Relaxed structures from a DFT study of interstitial O at the threading mixed (a+c) dislocation in GaN (P63mc)

They can include metastable forms and reference structures, such as a clean host or a free molecule. Learned potentials proposed many of the starting structures, and made any amorphous part.

The host after the guest has left (336 Ga and 336 N atoms), relaxed in r2SCAN:
672
Lattice="19.2073 -19.3712 2.4399 18.9034 19.3712 -3.2153 0 0 10.3674" pbc="T T T"
N 16.956 12.002 -1.867
N 21.711 9.217 -1.774
N 20.173 11.987 -1.757
N 23.342 11.993 -1.792
N 15.488 14.847 -1.811
N 18.736 14.769 -1.658
Ga 13.679 10.176 -1.553
N 21.93 14.76 -1.636
Ga 28.045 7.456 -1.478
Ga 26.456 10.158 -1.367
N 20.645 17.533 -1.432
N 17.469 17.568 -1.44
Ga 16.894 10.126 -1.276
Ga 15.342 12.955 -1.317
Ga 24.908 7.429 -1.192
Ga 23.301 10.159 -1.177
Ga 24.945 12.911 -1.185
Ga 26.573 4.729 -1.11
Ga 18.543 7.357 -1.14
Ga 21.752 7.392 -1.083
Ga 20.116 10.136 -1.148
Ga 18.578 12.902 -1.127
Ga 21.78 12.907 -1.089
N 31 2.464 -0.976
Ga 17.166 15.7 -0.997
Ga 20.32 4.618 -0.912
Ga 23.487 4.653 -0.935
Ga 20.369 15.672 -0.938
Ga 28.378 2.096 -0.777
Ga 25.374 1.911 -0.684
Ga 19.1 18.453 -0.714
Ga 35.459 0.98 -0.624
Ga 19.123 1.825 -0.623
Ga 22.263 1.867 -0.629
Ga 30.321 -0.412 -0.472
Ga 32.462 1.314 -0.521
N 32.522 4.753 -0.48
Ga 24.207 -0.895 -0.325
Ga 27.344 -0.816 -0.343
N 7.094 4.646 -0.283
Ga 34.174 3.826 -0.18
Ga 12.851 0.534 -0.128
N 10.363 4.581 -0.113
N 8.87 7.404 -0.066
Ga 26.208 -3.634 0.022
Ga 9.891 0.839 0.03
Ga 3.598 0.918 0.049
Ga 6.749 0.91 0.037
N 31.311 -4.384 0.118
N 10.527 10.22 0.096
Ga 29.496 -3.534 0.238
N 12.123 7.334 0.219
Ga 16.792 -3.804 0.312
Ga 5.46 3.699 0.259
Ga 8.665 3.667 0.329
N 13.723 4.415 0.405
N 29.506 4.854 0.366
N 13.724 10.192 0.421
Ga 31.083 3.789 0.464
Ga 7.219 6.474 0.45
N 27.989 7.475 0.459
Ga 11.933 3.578 0.558
Ga 10.434 6.42 0.638
N 15.328 7.294 0.591
N 26.408 10.182 0.578
Ga 31.275 -6.278 0.725
N 12.204 -4.779 0.721
N 16.917 10.132 0.691
N 15.378 12.98 0.652
Ga 15.399 -6.595 0.825
N 26.571 4.693 0.825
N 18.562 7.338 0.823
N 24.89 7.419 0.752
N 20.115 10.138 0.81
N 23.28 10.167 0.773
N 18.576 12.921 0.833
N 24.899 12.943 0.764
N 10.644 -7.443 0.882
N 17.12 4.51 0.927
Ga 29.627 6.621 0.949
N 21.756 7.378 0.871
Ga 12.084 9.216 0.865
N 21.754 12.928 0.865
N 33.487 -1.659 0.995
N 20.35 4.586 1.048
N 23.506 4.625 1.015
Ga 13.674 6.297 1.018
N 17.141 15.731 0.964
N 20.332 15.705 1.019
N 28.612 2.029 1.148
Ga 28.022 9.278 1.072
Ga 13.697 12.068 1.072
N 7.556 -7.396 1.236
Ga 13.846 -4.071 1.181
Ga 33.143 -3.529 1.245
Ga 15.276 9.184 1.189
N 19.054 18.496 1.24
Ga 12.278 -6.591 1.329
N 9.229 -4.672 1.265
N 35.431 1.018 1.333
N 19.156 1.783 1.335
N 22.312 1.836 1.326
N 25.463 1.879 1.266
Ga 26.503 6.539 1.326
Ga 24.88 9.251 1.347
N 30.307 -0.472 1.441
N 32.364 1.257 1.399
N 16.005 1.64 1.351
Ga 28.183 3.861 1.446
Ga 16.948 6.406 1.404
Ga 18.508 9.206 1.404
Ga 16.935 11.991 1.351
Ga 23.343 11.993 1.441
Ga 15.455 14.811 1.404
Ga 10.699 -9.243 1.502
N 6.166 -4.613 1.494
Ga 20.184 6.455 1.55
Ga 23.366 6.483 1.523
Ga 21.716 9.229 1.456
Ga 20.16 11.98 1.469
N 11.206 -1.991 1.56
N 24.237 -0.925 1.629
N 27.364 -0.847 1.601
Ga 15.596 3.514 1.583
Ga 18.71 14.749 1.564
Ga 21.909 14.747 1.593
N 8.066 -1.854 1.681
N 14.766 -1.367 1.702
N 17.901 -1.059 1.72
N 21.077 -0.966 1.66
Ga 35.157 -0.853 1.74
Ga 18.799 3.655 1.744
Ga 25.117 3.738 1.688
Ga 9.168 -6.509 1.779
Ga 10.834 -3.828 1.846
N 4.907 -1.836 1.758
N 12.833 0.565 1.802
Ga 21.981 3.701 1.771
N 34.147 3.863 1.76
Ga 17.441 17.542 1.782
Ga 20.612 17.514 1.795
N 23.032 -3.713 1.941
Ga 32.124 -0.589 1.91
N 19.873 -3.754 2.017
N 26.239 -3.669 1.982
N 3.619 0.941 2.004
N 6.772 0.938 1.992
N 9.905 0.88 1.981
Ga 23.946 0.948 2.045
Ga 27.138 1.039 1.974
Ga 30.434 1.576 2.044
N 23.089 -14.72 2.118
Ga 7.772 -3.712 2.132
Ga 17.662 0.828 2.102
Ga 20.79 0.908 2.078
Ga 33.934 2.011 2.138
N 19.925 -14.714 2.182
N 24.839 -11.963 2.247
N 21.625 -6.488 2.184
N 24.82 -6.456 2.167
N 16.771 -3.887 2.249
N 29.509 -3.529 2.177
Ga 14.654 0.575 2.248
N 5.484 3.722 2.218
N 21.642 -11.976 2.262
N 23.276 -9.222 2.256
N 26.494 -9.188 2.316
N 28.062 -6.383 2.32
Ga 4.638 -3.695 2.253
Ga 29.05 -1.63 2.331
N 8.696 3.701 2.292
N 16.816 -14.636 2.363
N 18.486 -11.962 2.416
N 20.099 -9.245 2.351
N 18.473 -6.544 2.366
Ga 19.551 -1.888 2.436
Ga 22.711 -1.842 2.381
Ga 25.876 -1.787 2.374
Ga 12.883 -1.407 2.403
Ga 9.712 -1.006 2.383
Ga 6.53 -0.932 2.449
N 31.034 3.648 2.4
N 7.242 6.493 2.41
Ga 19.666 -18.451 2.523
Ga 16.391 -2.04 2.53
Ga 3.361 -0.924 2.487
N 11.967 3.599 2.516
N 16.934 -9.265 2.609
N 10.47 6.436 2.605
Ga 21.496 -15.679 2.718
N 15.323 -11.952 2.735
N 31.344 -6.278 2.703
Ga 21.491 -4.625 2.685
Ga 24.668 -4.582 2.663
Ga 11.569 1.7 2.713
Ga 2.074 1.85 2.731
Ga 8.396 1.819 2.723
Ga 5.231 1.852 2.709
Ga 18.358 -15.665 2.827
Ga 23.234 -12.903 2.847
Ga 23.24 -7.37 2.839
N 15.34 -6.565 2.764
Ga 27.933 -4.477 2.788
Ga 32.615 4.619 2.766
N 12.12 9.209 2.838
Ga 20.072 -12.914 2.93
Ga 21.702 -10.151 2.931
Ga 24.882 -10.12 2.907
Ga 20.09 -7.411 2.944
Ga 26.448 -7.317 2.895
Ga 18.387 -4.69 2.853
Ga 7.111 4.618 2.938
N 29.564 6.492 2.881
Ga 28.09 -10.104 3.033
N 13.786 -9.245 3
N 13.728 -3.784 2.998
N 13.736 6.305 2.996
N 27.976 9.223 3.013
N 13.718 12.083 3.046
Ga 18.556 -10.162 3.107
Ga 29.681 -7.259 3.137
Ga 10.367 4.536 3.099
Ga 16.944 -12.875 3.157
N 12.192 -11.897 3.189
Ga 16.966 -7.451 3.226
N 33.126 -3.519 3.204
Ga 8.857 7.387 3.151
N 15.307 9.183 3.161
N 12.216 -6.532 3.269
Ga 15.318 -4.728 3.323
N 26.45 6.487 3.269
N 24.854 9.23 3.293
Ga 10.492 10.206 3.308
N 16.952 12.009 3.319
Ga 15.407 -10.164 3.433
N 10.639 -9.211 3.443
Ga 31.374 -4.412 3.36
N 28.111 3.758 3.38
N 16.975 6.386 3.37
Ga 12.083 7.309 3.428
N 18.522 9.203 3.366
N 21.71 9.218 3.41
N 20.171 11.989 3.427
N 23.341 11.993 3.392
N 15.476 14.87 3.379
Ga 13.8 -12.864 3.545
N 15.535 3.523 3.522
Ga 29.78 4.666 3.536
N 20.176 6.432 3.507
N 23.336 6.451 3.474
N 18.733 14.775 3.526
N 21.928 14.762 3.548
N 25.066 3.686 3.634
Ga 13.758 4.424 3.64
Ga 13.679 10.179 3.631
Ga 13.841 -7.454 3.663
N 9.108 -6.468 3.723
N 35.116 -0.811 3.695
N 18.76 3.624 3.703
N 21.938 3.659 3.724
Ga 28.06 7.425 3.693
N 17.465 17.582 3.743
N 10.738 -3.743 3.782
N 32.085 -0.57 3.847
Ga 15.294 7.3 3.801
Ga 26.46 10.151 3.817
N 20.642 17.537 3.752
Ga 12.273 -10.118 3.862
N 27.058 0.969 3.931
Ga 16.892 10.131 3.908
Ga 15.337 12.967 3.868
Ga 12.352 -4.734 3.966
N 20.739 0.859 4.03
N 23.886 0.895 3.998
N 30.274 1.342 3.978
Ga 18.543 7.358 4.043
Ga 24.915 7.423 3.988
Ga 20.115 10.138 4.036
Ga 23.302 10.158 4.006
Ga 24.945 12.909 3.999
Ga 10.713 -7.422 4.127
N 7.705 -3.663 4.079
N 17.615 0.786 4.051
N 33.857 2.096 4.084
Ga 17.077 4.56 4.14
Ga 26.619 4.719 4.068
Ga 21.755 7.391 4.1
Ga 18.577 12.906 4.056
Ga 21.779 12.907 4.095
N 4.586 -3.655 4.204
Ga 33.48 -1.711 4.234
N 14.617 0.546 4.18
Ga 23.502 4.65 4.248
Ga 17.164 15.71 4.186
Ga 20.369 15.674 4.246
N 22.66 -1.893 4.335
N 25.825 -1.847 4.33
N 28.961 -1.753 4.294
N 12.827 -1.33 4.339
N 9.653 -0.953 4.343
Ga 20.326 4.617 4.272
N 19.501 -1.942 4.391
N 3.308 -0.882 4.441
N 6.472 -0.885 4.405
Ga 28.565 2.08 4.362
N 19.672 -18.424 4.479
Ga 7.58 -7.388 4.478
Ga 9.258 -4.696 4.509
N 16.388 -2.119 4.481
Ga 25.438 1.912 4.479
Ga 19.1 18.457 4.473
N 21.441 -4.665 4.637
N 24.639 -4.618 4.623
Ga 35.352 0.985 4.559
Ga 32.192 1.297 4.551
Ga 15.983 1.713 4.573
Ga 19.13 1.824 4.56
Ga 22.284 1.867 4.55
N 21.51 -15.658 4.672
Ga 6.158 -4.625 4.73
Ga 30.323 -0.534 4.659
N 11.506 1.785 4.671
N 2.015 1.891 4.684
N 5.183 1.893 4.663
N 8.355 1.868 4.68
N 32.528 4.763 4.72
N 18.358 -15.64 4.777
N 23.243 -12.887 4.801
N 23.221 -7.385 4.794
N 18.311 -4.747 4.798
N 27.917 -4.54 4.759
Ga 11.153 -2.077 4.794
Ga 27.354 -0.81 4.838
N 20.064 -12.898 4.88
N 21.688 -10.149 4.882
N 24.887 -10.118 4.864
N 20.046 -7.431 4.891
N 26.45 -7.337 4.859
Ga 8.033 -1.886 4.908
Ga 14.736 -1.287 4.94
Ga 17.88 -1 4.942
Ga 21.052 -0.929 4.887
Ga 24.211 -0.89 4.859
N 7.091 4.645 4.9
N 28.115 -10.105 4.999
Ga 4.876 -1.855 4.986
Ga 34.153 3.817 5.027
N 16.916 -12.861 5.097
N 18.521 -10.163 5.051
N 29.718 -7.277 5.11
Ga 12.852 0.535 5.056
N 10.362 4.58 5.07
N 8.869 7.403 5.118
Ga 18.142 -17.503 5.244
N 16.899 -7.481 5.169
Ga 19.858 -3.716 5.249
Ga 23.006 -3.68 5.168
Ga 26.209 -3.632 5.201
Ga 9.889 0.84 5.213
Ga 3.583 0.92 5.232
Ga 6.743 0.911 5.221
Ga 23.119 -14.748 5.348
N 15.202 -4.821 5.26
N 31.303 -4.374 5.303
N 10.527 10.218 5.28
Ga 19.964 -14.752 5.417
N 15.353 -10.178 5.374
Ga 21.623 -6.464 5.416
Ga 24.801 -6.43 5.393
Ga 29.481 -3.548 5.42
Ga 5.455 3.698 5.443
N 12.123 7.334 5.403
N 13.747 -12.885 5.488
Ga 21.667 -11.989 5.495
Ga 24.846 -11.973 5.473
Ga 23.279 -9.214 5.485
Ga 26.478 -9.186 5.538
Ga 28.022 -6.371 5.537
Ga 16.791 -3.806 5.496
Ga 8.663 3.666 5.513
N 29.646 4.696 5.521
Ga 16.855 -14.707 5.597
Ga 20.121 -9.241 5.588
N 13.765 -7.492 5.603
Ga 18.493 -6.518 5.606
N 13.723 4.414 5.589
Ga 7.218 6.473 5.634
N 28.006 7.434 5.636
N 13.724 10.194 5.604
Ga 18.529 -11.989 5.657
Ga 11.933 3.578 5.741
N 12.204 -10.159 5.804
Ga 16.979 -9.283 5.848
Ga 10.434 6.419 5.822
N 15.328 7.294 5.774
N 26.419 10.166 5.762
N 15.373 12.99 5.835
Ga 31.274 -6.273 5.907
N 12.202 -4.783 5.905
N 24.898 7.412 5.936
N 16.916 10.135 5.874
N 24.903 12.937 5.948
Ga 15.382 -12.005 5.958
Ga 15.398 -6.599 6.009
N 26.598 4.685 6.011
N 18.562 7.338 6.007
Ga 12.084 9.215 6.048
N 20.117 10.138 5.993
N 23.283 10.163 5.957
N 18.576 12.921 6.016
N 21.756 12.926 6.048
N 10.645 -7.451 6.066
Ga 31.31 4.051 6.081
N 17.121 4.511 6.11
Ga 29.636 6.544 6.05
N 21.758 7.377 6.055
N 17.141 15.731 6.145
Ga 13.845 -9.286 6.245
N 33.49 -1.606 6.206
N 20.353 4.586 6.232
N 23.514 4.624 6.199
Ga 13.674 6.297 6.201
Ga 28.034 9.251 6.245
N 20.333 15.702 6.202
N 28.565 1.989 6.31
Ga 13.696 12.069 6.256
Ga 12.29 -11.958 6.442
N 7.555 -7.398 6.422
N 9.229 -4.674 6.449
Ga 13.845 -4.076 6.364
Ga 33.135 -3.495 6.444
N 25.453 1.875 6.438
Ga 15.276 9.185 6.372
N 19.06 18.492 6.426
Ga 12.278 -6.596 6.513
N 35.357 1.042 6.515
N 32.147 1.458 6.512
N 16.005 1.64 6.534
N 19.156 1.783 6.518
N 22.31 1.836 6.507
Ga 26.508 6.529 6.509
Ga 24.883 9.246 6.528
Ga 16.933 11.995 6.534
N 30.315 -0.593 6.599
Ga 28.204 3.831 6.58
Ga 16.949 6.406 6.587
Ga 18.508 9.207 6.588
Ga 21.717 9.228 6.64
Ga 23.345 11.99 6.625
Ga 15.45 14.823 6.587
Ga 10.701 -9.255 6.683
N 6.165 -4.614 6.678
N 11.206 -1.992 6.744
Ga 20.184 6.456 6.733
Ga 23.369 6.482 6.705
Ga 20.16 11.979 6.653
Ga 18.71 14.747 6.748
N 21.078 -0.966 6.844
N 24.239 -0.925 6.815
N 27.374 -0.859 6.794
Ga 15.596 3.514 6.766
Ga 21.911 14.744 6.777
N 8.065 -1.855 6.865
N 4.906 -1.836 6.941
N 14.766 -1.366 6.886
N 17.902 -1.059 6.904
Ga 35.166 -0.836 6.94
Ga 18.799 3.655 6.927
Ga 25.124 3.734 6.86
Ga 9.169 -6.513 6.962
Ga 10.834 -3.83 7.03
N 12.833 0.565 6.985
Ga 21.984 3.701 6.952
N 34.157 3.893 6.967
Ga 17.445 17.532 6.97
Ga 20.617 17.509 6.98
N 23.031 -3.714 7.125
Ga 32.133 -0.513 7.079
Ga 30.198 1.3 7.087
N 18.065 -17.454 7.196
N 19.873 -3.753 7.2
N 26.238 -3.677 7.163
N 3.61 0.942 7.187
N 6.769 0.937 7.175
N 9.904 0.88 7.165
Ga 23.934 0.947 7.225
Ga 27.079 1.019 7.157
N 23.083 -14.721 7.302
Ga 7.772 -3.714 7.316
Ga 17.661 0.828 7.285
Ga 20.788 0.909 7.26
Ga 33.86 2.052 7.309
N 19.913 -14.718 7.366
N 21.639 -11.978 7.446
N 24.837 -11.965 7.431
N 23.274 -9.224 7.439
N 21.624 -6.489 7.367
N 24.818 -6.459 7.351
N 16.77 -3.887 7.433
Ga 4.638 -3.695 7.436
N 29.5 -3.56 7.371
Ga 14.653 0.575 7.431
N 5.482 3.722 7.401
N 16.792 -14.654 7.54
N 20.097 -9.247 7.535
N 26.492 -9.193 7.5
N 18.473 -6.543 7.549
N 28.058 -6.395 7.503
N 8.695 3.7 7.475
N 18.482 -11.967 7.601
Ga 19.552 -1.888 7.62
Ga 22.711 -1.844 7.565
Ga 25.875 -1.797 7.557
Ga 29.041 -1.683 7.551
Ga 12.883 -1.408 7.587
Ga 9.712 -1.006 7.566
Ga 6.53 -0.933 7.633
N 7.242 6.492 7.594
Ga 19.625 -18.448 7.708
Ga 16.391 -2.041 7.713
Ga 3.36 -0.923 7.671
N 11.967 3.598 7.7
N 16.935 -9.264 7.79
Ga 24.666 -4.585 7.847
N 10.47 6.436 7.788
Ga 21.487 -15.68 7.902
N 15.329 -11.946 7.903
N 15.338 -6.567 7.948
N 31.344 -6.278 7.885
Ga 21.49 -4.625 7.869
Ga 11.569 1.7 7.897
Ga 8.395 1.818 7.906
Ga 2.064 1.852 7.912
Ga 5.227 1.852 7.891
Ga 18.343 -15.667 8.009
Ga 23.231 -12.904 8.03
Ga 23.239 -7.371 8.023
Ga 18.387 -4.69 8.036
Ga 27.921 -4.497 7.976
Ga 32.57 4.688 7.955
N 29.564 6.508 8.005
N 12.12 9.207 8.021
Ga 20.069 -12.917 8.115
Ga 21.701 -10.153 8.114
Ga 24.88 -10.122 8.09
Ga 20.089 -7.413 8.128
Ga 26.444 -7.323 8.08
Ga 7.11 4.618 8.122
Ga 28.089 -10.106 8.217
N 13.784 -9.25 8.186
N 13.727 -3.786 8.181
N 13.735 6.305 8.179
N 27.979 9.231 8.19
N 13.719 12.077 8.23
Ga 16.939 -12.884 8.334
Ga 18.554 -10.164 8.29
Ga 29.681 -7.262 8.32
Ga 10.367 4.536 8.283
Ga 8.857 7.386 8.334
N 15.307 9.181 8.345
N 12.203 -11.909 8.381
Ga 16.967 -7.449 8.409
N 33.109 -3.488 8.395
N 12.215 -6.536 8.453
Ga 15.318 -4.729 8.507
Ga 31.365 -4.416 8.543
N 28.075 3.748 8.523
N 26.452 6.493 8.456
N 18.523 9.201 8.549
N 24.854 9.232 8.475
Ga 10.492 10.205 8.492
Ga 15.411 -10.16 8.615
N 10.64 -9.219 8.624
N 16.975 6.386 8.553
Ga 12.082 7.308 8.612
Ga 13.831 -12.838 8.735
N 15.533 3.523 8.705
N 20.175 6.432 8.69
N 23.335 6.451 8.657
Ga 13.84 -7.457 8.846
N 25.047 3.68 8.81
Ga 13.756 4.424 8.824
N 9.109 -6.472 8.905
N 35.129 -0.806 8.889
N 18.756 3.624 8.885
N 21.929 3.658 8.906
Ga 29.536 4.84 8.875
Ga 12.269 -10.125 9.048
N 10.738 -3.746 8.965
N 32.093 -0.434 9.018
N 30.011 1.397 9.015
Ga 15.294 7.299 8.985
Ga 12.352 -4.736 9.15
N 26.955 0.948 9.111
N 17.61 0.786 9.234
N 20.726 0.857 9.212
N 23.848 0.887 9.179
N 34.038 2.114 9.24
Ga 10.712 -7.428 9.309
N 7.706 -3.665 9.262
Ga 17.074 4.56 9.323
N 4.588 -3.658 9.388
Ga 33.453 -1.667 9.412
N 14.615 0.546 9.364
N 22.657 -1.898 9.519
N 25.823 -1.858 9.512
N 29.001 -1.699 9.495
N 12.827 -1.331 9.523
N 9.654 -0.954 9.526
N 19.499 -1.943 9.574
N 3.312 -0.884 9.625
N 6.474 -0.886 9.588
N 19.646 -18.417 9.661
Ga 7.584 -7.398 9.66
Ga 9.259 -4.699 9.692
N 16.388 -2.119 9.664
N 21.441 -4.666 9.821
N 24.64 -4.621 9.807
Ga 15.98 1.714 9.757
N 5.192 1.893 9.846
N 21.508 -15.657 9.855
Ga 6.16 -4.63 9.913
N 27.923 -4.529 9.946
N 11.507 1.785 9.855
N 2.041 1.892 9.864
N 8.358 1.868 9.863
N 18.355 -15.631 9.957
N 23.243 -12.887 9.985
N 24.888 -10.117 10.048
N 23.221 -7.386 9.977
N 26.453 -7.334 10.044
N 18.313 -4.744 9.981
Ga 11.153 -2.078 9.977
N 20.067 -12.897 10.064
N 21.69 -10.148 10.065
N 20.047 -7.43 10.075
Ga 8.035 -1.888 10.091
Ga 14.736 -1.287 10.123
Ga 17.879 -0.999 10.126
Ga 21.05 -0.93 10.07
N 18.524 -10.158 10.234
N 28.115 -10.106 10.183
Ga 4.879 -1.859 10.17
N 16.919 -12.85 10.276
N 29.718 -7.278 10.294
Ga 18.113 -17.49 10.419
N 16.903 -7.473 10.352
N 15.202 -4.818 10.444
Ga 19.859 -3.715 10.433
Ga 23.006 -3.682 10.353
Ga 23.118 -14.748 10.531
Ga 19.965 -14.751 10.601
N 15.363 -10.16 10.557
Ga 21.624 -6.464 10.6
Ga 24.801 -6.431 10.578
N 13.772 -12.812 10.683
Ga 21.669 -11.989 10.679
Ga 24.847 -11.973 10.657
Ga 23.28 -9.214 10.669
Ga 26.48 -9.184 10.722
Ga 28.026 -6.366 10.723
Ga 16.863 -14.693 10.791
Ga 18.533 -11.984 10.839
Ga 20.124 -9.239 10.771
N 13.766 -7.486 10.786
Ga 18.496 -6.515 10.79
N 12.199 -10.14 10.987
Ga 16.987 -9.272 11.033
Ga 15.407 -11.977 11.16
Ga 13.848 -9.278 11.427
Ga 12.291 -11.932 11.618
N 18.134 -17.447 12.368
